A neutral gallium vacancy (V_Ga) (site 1 of 2) in InGa2AlAs4 (space group I-4) (32-atom cell, from the pure elements) was studied in GGA-PBEsol, where its formation enthalpy equals 3.32 eV.
Mn2Fe2Co (space group Fmmm) was studied in GGA-PBEsol, where its formation energy equals 0.10 eV atom⁻¹.
The (100) surface of GaAl2As3 (space group Pmn21) (8.0 Å film) was studied in HSE, where its theoretical smallest valence-to-conduction band gap at the same k-point equals 2.055 eV.
Within TASK, Al6AsP5 (space group R3) is found to have a hole conductivity effective mass (directional harmonic mean) of 0.499 mₑ and a median photon energy of the optical transitions of 6.131 eV.
Within GGA-PBEsol, neutral bismuth on the indium site (Bi_In) (site 2 of 3) in In5Sn2Bi4 (space group P2/m) (33-atom cell) is found to have a density of states within about 0.4 eV of the Fermi energy of 0.505 states/eV per atom.
Au3SnSb2 (space group I4/mmm) was studied in r²SCAN, where its density of states within about 0.4 eV of the Fermi energy equals 0.417 states/eV per atom.
Within LDA, a (110)-oriented Sc3Co2Pd surface (space group P4/mmm) (6.7 Å film) (remark: doubtful) is found to have a density of states within about 0.2 eV of the Fermi energy of 0.861 states/eV per atom.
Within SevenNet-0 (machine-learned potential), Cu3AgBi2O8 (space group P-1) is found to have a formation energy of -0.78 eV atom⁻¹.
Within HSEsol, a (010)-oriented KBr2 surface (space group C2/m) (4.9 Å film) is found to have a theoretical smallest valence-to-conduction band gap at the same k-point of 3.490 eV.
The (001) surface plane of cesium ozonide (CsO3) (space group P21/c) (7.7 Å film) was studied in HSE (remark: doubtful: this k-mesh is coarse for a metal), where its ionisation energy equals 4.59 eV.
Within HSE12, cadmium on the zinc site (Cd_Zn) in Mg3PtPd2Zn3 (space group P-62m) (1 in 9) is found to have a density of states within about 0.4 eV of the Fermi energy of 0.271 states/eV per atom.
Within r²SCAN, a neutral oxygen vacancy (V_O) in BaRuPtO6 (space group P312) (27-atom cell, from the pure elements) is found to have a formation enthalpy of 2.12 eV.
Within HSE12s, lithium manganese borate (LiMnBO3) (space group P-6) (remark: not the ground state) is found to have a theoretical maximum gap around the Fermi energy of 4.418 eV, a theoretical energy gap between occupied and unoccupied states of 4.418 eV and a maximum spin magnetic moment on a single atom of 4.399 Bohr magnetons.
Li4Tl2ICl5 (space group I-42m) was studied in HSE, where its average volume per atom equals 25.6 Å³/atom.
Within HSE, selenium on the tellurium site (Se_Te) in BeCd3Te4 (space group P-43m) (1 in 16) is found to have a theoretical maximum gap around the Fermi energy of 1.977 eV and a theoretical energy gap between occupied and unoccupied states of 1.977 eV.
A neutral native nickel interstitial (Ni_i) in La2Ni4AgP3 (space group P-4m2) (30-atom cell, from the pure elements) was studied in GGA-PBEsol, where its formation enthalpy equals 1.12 eV.
Within GGA-PBEsol, V2WSi6 (space group C222) is found to have a formation energy of -0.54 eV atom⁻¹.
Within HSE, a (101)-oriented Ti2Pd3Ag surface (space group P4/mmm) (11.0 Å film) (remark: doubtful: it includes the strain energy of another functional's geometry) is found to have a specific surface energy of 1.59 J/m2.
Within rev-vdW-DF2, neutral magnesium on the ruthenium site (Mg_Ru) (4-fold site) in MgRu6As4 (space group P-6m2) (33-atom cell, from the pure elements) (remark: doubtful: it includes the strain energy of another functional's geometry) is found to have a formation enthalpy of 0.22 eV.
Within GGA-PBEsol, Be substituting for Si in C40 CrSi2 (space group P6222) (1 in 18) (remark: doubtful) is found to have an energy of substitution of 0.25 eV.
a (110)-oriented Fr2KAlCl6 surface (space group Fm-3m) (7.5 Å film) was studied in r²SCAN, where its specific surface energy equals 0.23 J/m2.
a (010)-oriented Zn4SSe3 surface (space group Cm) (3.9 Å film) was studied in HSE, where its average nearest-neighbor distance equals 2.326 Å, its slab thickness d between the centres of the outermost atoms equals 2.527 Å and its shortest nearest-neighbor distance equals 2.258 Å.
Within GGA-PBEsol, the (100) surface of LuBiO3 (space group Pnma) (9.1 Å film) is found to have a CBM depth below vacuum of 3.36 eV.
Manganese on the chromium site (Mn_Cr) in Ti2CrIr (space group P4/mmm) (25% Mn) was studied in GGA-PBEsol, where its length of lattice vector a equals 4.295 Å, its cell parameter along the c axis equals 3.005 Å, its ⟨d⟩ from the doped site to its 8 NNs equals 2.616 Å and its volume change per atom equals -0.421 %.
The (11-20) surface of ScPdSi (space group P-6m2) (10.6 Å film) was studied in GGA-PBEsol (remark: doubtful: the cells may differ in a second way, such as a distortion that only some of them made, so their differences needn't come from the stated change), where its density of states within about 0.2 eV of the Fermi energy equals 0.537 states/eV per atom.
Within GGA-PBEsol, Fe2Ni10AsP (space group I4/mmm) is found to have a magnetic moment of 0.68 μ_B/atom.
Within GGA-PBEsol, a neutral cobalt vacancy (V_Co) (site 2 of 5) in Co5NiAg2 (space group Cm) (24-atom cell) is found to have a mean outward displacement of first-shell atoms from the defect site of -0.034 Å and a displacement d_max of the most displaced host atom of 0.122 Å.
Within LDA, Sc substituting for Hf in Hf2GaAl3 (space group R-3m) (1 in 8) is found to have a density of states within about 0.4 eV of the Fermi energy of 0.376 states/eV per atom.
The (010) surface of Y6Bi5Te (space group C2/m) (6.6 Å film) was studied in r²SCAN, where its workfunction equals 3.71 eV.
Within Stillinger-Weber (force field), Cd2Hg2SeTeS2 (space group Cm) is found to have an average volume per atom of 27.7 Å³/atom.
Within HSE, a neutral gold vacancy (V_Au) (next to 5 Au, 4 In and 1 Sn) in Au6In2Sn (space group C2/m) (27-atom cell) is found to have a density of states within about 0.4 eV of the Fermi energy of 0.279 states/eV per atom.
A neutral zinc vacancy (V_Zn) (8-fold site) in Y3Zn9Al2 (space group C2/m) (28-atom cell) was studied in GGA-PBEsol, where its density of states within about 0.4 eV of the Fermi energy equals 0.516 states/eV per atom.